First-principles data

With PET-MAD (a learned potential), we obtain for Si diffusion at the SiO2/Si(001) interface via the O–Si⁴⁺–O path (model A, hop around site 12, ∠Si–O–Si = 136° and 139°) a form. energy w.r.t. the atom in c-Si of 2.71 eV and a site energy difference (final site minus initial site) of 2.03 eV.